First-principles data

## Sc6InN7 (space group R-3)
evGW0@r2SCAN results
computed widest DOS gap near the Fermi level E_F: 1.691 eV
computed ε(lowest unoccupied) − ε(highest occupied): 1.691 eV

## RuRh4Pt7 (space group P-3m1), Pd substituting for Rh (site 1 of 2), 25% Pd
TASK results
near-Fermi-level density of states (DOS, window half-width ≈ 0.4 eV): 1.416 states/eV per atom

## V₂CrB₆ (space group P6/mmm, #191), Nb on the vanadium site, 1-in-12 replacement
DFT-r2SCAN results
near-Fermi-level density of states (DOS, window half-width ≈ 0.4 eV): 0.373 states/eV per atom
electron spin polarization in an energy window around E_F: 1.48 %
net μ_spin per cell: 9.616 μB
highest spin moment of any atom: 1.977 μB

## Co₂NiSi₃ (space group P-3m1, #164), (11-20) face, d_slab = 7.8 Å
OFR2 results
near-Fermi-level density of states (DOS, window half-width ≈ 0.2 eV): 0.664 states/eV per atom

## NiAl2 (space group Immm)
DFT-PBEsol results
near-Fermi-level density of states (DOS, window half-width ≈ 0.2 eV): 0.273 states/eV per atom
mean Fermi speed: 7.533 10⁵ m/s

## ordered TaW₀.₅Mo₀.₅ (space group P4mm, #99), (110) face, d_slab = 4.5 Å
DFT-PBEsol results
WF: 4.64 eV

## W (space group Im-3m), Pd substituting for W, 1 in 32
DFT-PBEsol results
near-Fermi-level density of states (DOS, window half-width ≈ 0.4 eV): 0.531 states/eV per atom

## CuInSiO₄ (space group Imma, #74), Bi on the Si site, 1-in-6 replacement
r2SCAN+D3(BJ) results
net μ_spin per cell: 1 μB
highest spin moment of any atom: 0.388 μB

## lanthanum diantimonide (space group P4/nmm, #129), (100) face, d_slab = 13.6 Å
PET-MAD-S 1.6 (machine-learned potential) results
specific surface energy: 0.63 J/m2

## Ni₂AuSn₄ (space group R-3m, #166)
DFT-HSE06 results
near-Fermi-level density of states (DOS, window half-width ≈ 0.2 eV): 0.288 states/eV per atom

## Mn₂GaGe (space group I4mm, #107)
DFT-PBEsol results
ΔH_f: -0.19 eV per atom

## Sn₂InSbSe₅ (space group P2₁, #4), Al on the Sn site (2-fold site), 1-in-8 replacement
rVV10 results
computed widest DOS gap near the Fermi level E_F: 0.772 eV
computed ε(lowest unoccupied) − ε(highest occupied): 0.000 eV

## Co₃Ag₂Al (space group C2/m, #12), (100) face, d_slab = 4.1 Å
SOGGA results
remark: doubtful: it includes the strain energy of another functional's geometry
specific surface energy: 2.01 J/m2

## CaBi (space group P4/mmm, #123), (110) face, d_slab = 5.2 Å
r2SCAN+D3(BJ) results
near-Fermi-level density of states (DOS, window half-width ≈ 0.2 eV): 0.963 states/eV per atom

## LiH₂N (space group C2/c, #15), 2D sheet, 1L
evGW0@r2SCAN results
remark: doubtful
computed minimum direct band gap: 6.667 eV

## LaRhAsO (space group P4/nmm, #129), neutral As vacancy, 32 atoms per supercell, pure elements as reference
DFT-HSE06 results
remark: doubtful: it includes the strain energy of another functional's geometry
defect formation enthalpy ΔH_f: 1.71 eV

## Si₂Se (space group Cmcm, #63), 2D sheet, 2L
r2SCAN+rVV10 results
electron affinity (EA): 4.68 eV

## LaHS2 (space group P21/m), (110) surface, 10.1 Å film
DFT-HSE06 results
remark: doubtful: it includes the strain energy of another functional's geometry
specific surface energy: 0.76 J/m2

## Ba₂VO₄ (space group I4/mmm, #139), (001) face, d_slab = 6.6 Å
sX-LDA results
remark: doubtful: this k-mesh is coarse for a metal
valence band maximum below the vacuum level: 3.98 eV

## AlBNP (space group R3m, #160), Zn on the Al site, 1-in-13 replacement
r2SCAN+rVV10 results
substitution energy E_sub: 2.00 eV

## BaPtZnIn (space group R3m, #160), (11-20) face, d_slab = 6.7 Å
MACE-MPA-0 (machine-learned potential) results
specific surface energy: 0.59 J/m2

## ordered CsSrP₀.₅As₀.₅ (space group P4mm, #99), Si on the As site, 25% Si doping
optB86b-vdW results
remark: doubtful
computed widest DOS gap near the Fermi level E_F: 0.471 eV

## PtPd₉Zn₂ (space group P4/mmm, #123), neutral Pt vacancy, 48 atoms per supercell, pure elements as reference
PET-OMAD-S (machine-learned potential) results
defect formation enthalpy ΔH_f: 1.45 eV

## Nb₆Si₅ (space group C2/c, #15), neutral Nb vacancy (5-fold site), 44-site supercell, μ_Si at the Si-rich limit
BEEF-vdW results
remark: doubtful: it includes the strain energy of another functional's geometry
defect formation enthalpy ΔH_f: 1.46 eV

## MgPd2Cu (space group P4/mmm), Co substituting for Pd, 1 in 16
DFT-PBEsol results
remark: doubtful: it relaxed to a cell whose proportions differ from the given one's by over 8%
near-Fermi-level density of states (DOS, window half-width ≈ 0.4 eV): 0.374 states/eV per atom
electron spin polarization in an energy window around E_F: -26.93 %
net μ_spin per cell: 0.736 μB
highest spin moment of any atom: 1.028 μB

## MgZn5O6 (space group P2)
DFT-HSE06 results
computed widest DOS gap near the Fermi level E_F: 2.811 eV
computed ε(lowest unoccupied) − ε(highest occupied): 2.811 eV

## Ni₃CuAl₄ (space group Im-3m, #229), neutral antisite Al on the Cu sublattice, 32 atoms per supercell, pure elements as reference
DFT-PBEsol results
defect formation enthalpy ΔH_f: 1.10 eV

## Mn₃FeNi₁₂ (space group Cmmm, #65), neutral Mn vacancy (site 1 of 2), 32-site supercell
r2SCAN+rVV10 results
near-Fermi-level density of states (DOS, window half-width ≈ 0.4 eV): 0.664 states/eV per atom
electron spin polarization in an energy window around E_F: -43.81 %
net μ_spin per cell: 40.09 μB
highest spin moment of any atom: 3.667 μB

## Mg2GeO4 (space group Pbam), (010) surface, 9.0 Å film
DFT (LDA) results
remark: doubtful: it includes the strain energy of another functional's geometry
specific surface energy: 1.73 J/m2

## La3Ti2N6 (space group I4/mmm)
SevenNet-0 (machine-learned potential) results
lowest optical phonon frequency at Γ (imaginary shown as negative): 58.94 cm⁻¹

## Al4As3P (space group Pm-3m)
DFT (LDA) results
remark: doubtful
near-Fermi-level density of states (DOS, window half-width ≈ 0.4 eV): 0.372 states/eV per atom

## ordered Hf₂.₅Zr₁.₅N (space group C2/c, #15), neutral Zr vacancy (13-fold site), 40 atoms per supercell, pure elements as reference
MACE-MPA-0 (machine-learned potential) results
defect formation enthalpy ΔH_f: 2.55 eV